Computed values

According to PBEsol, Bi<sub>3</sub>Rb<sub>4</sub>SbF<sub>16</sub> (P1) has a shear modulus of 16 GPa and a Young's modulus of 40 GPa.

At the r2SCAN level, Os<sub>4</sub>MgSc<sub>5</sub> (P4/m) shows a volume of 17.4 Å³/atom.

According to r2SCAN, CuAlTeS (Cc) has a lattice thermal conductivity along a at 300 K by the Boltzmann equation in r2SCAN of 6.69 W/(m K), a lattice thermal conductivity along b at 300 K by the Boltzmann equation in r2SCAN of 6.08 W/(m K), a lattice thermal conductivity along c at 300 K by the Boltzmann equation in r2SCAN of 7.65 W/(m K), a free path beyond which half of the heat is carried at 300 K by the Boltzmann equation in r2SCAN of 199.2 nm, a mean lattice thermal conductivity with one isotope of each element at 300 K by the Boltzmann equation in r2SCAN of 6.97 W/(m K) and a share of the heat-carrying phonons' scattering that is by four-phonon collisions at 300 K by the Boltzmann equation in r2SCAN of 10.6 %.

According to phonons alone in r²SCAN, at 300 K, HgTi<sub>5</sub>B<sub>8</sub> (Pmmm) has a mean free path of electrons at 300 K in r2SCAN of 12.8 nm.